Within HSE06, tetragonal AlTa$_{4}$ [I4/m, tetragonal] is found to have an average volume per atom of 18 Å³ per atom.